DFT results

rutile O2Ti (P42/mnm, no. 136), point defect W_Ti, charge +1, spin 1/2, about D2h symmetry; DD-PBE0 on HSE06 geometries; total spin-up minus spin-down population of the O atoms: 0.15 electrons; total spin-up minus spin-down population of the Ti atoms: 0.28 electrons; total spin-up minus spin-down population of the W atoms: 0.57 electrons
α-quartz SiO2 (P3221), Os on Si's site, charge +1, spin 1/2, about C2 symmetry; r²SCAN on HSE06 geometries; total spin-up minus spin-down population of the O atoms: 0.37 electrons; total spin-up minus spin-down population of the Os atoms: 0.61 electrons; total spin-up minus spin-down population of the Si atoms: 0.02 electrons
B4 OZn, Si_Zn-V_Zn complex, q = +2, S = 1, approx. Cs point group; r²SCAN on HSE06 geometries; total spin-up minus spin-down population of the O atoms: 1.83 electrons; total spin-up minus spin-down population of the Si atoms: 0.00 electrons; total spin-up minus spin-down population of the Zn atoms: 0.17 electrons